Simulation summary

monoclinic HfO2, S incorporated on the O sublattice next to Sr incorporated on the Hf sublattice (S(O)–Sr(Hf)), charge -1, spin 1/2, on the O site with 3 Hf at a mean 2.08 Å, about C1 symmetry, nucleus: Hf with 7 O at 2.06 to 2.25 Å and 1 S at 2.73 Å, 2.73 Å from the atom with the most spin by DD-PBE0 on HSE06 geometries (remark: this charge is never the stable one) => net spin on the atom (in its Voronoi cell) -0.006 electrons